First-principles data

hydroxylated m-HfO2(-111) with terminal and bridging OH coverages of 2.3 and 2.3 nm⁻², O atom (in C8H11O2Si; bonded to C and Si, and to Hf of the surface; one of 2 alike) of the adsorbed product of the step O-H* + SiPh(OMe)3 → O-SiPh(OMe)2* + MeOH, 0.76 nm⁻² coverage by r²SCAN ΔSCF on r²SCAN+rVV10 geometries (remark: its lab check passed, but had no case like this; the product may have lower forms) → EB(O 1s) (adsorbate-free surface E_vac = 0, calibrated to one experimental line) 537.11 eV, O 1s relative binding energy (substrate line set to zero) 1.91 eV, O 1s initial-state shift vs. the substrate line 1.04 eV, core-hole screening contribution to the O 1s BE shift relative to the substrate signal 0.87 eV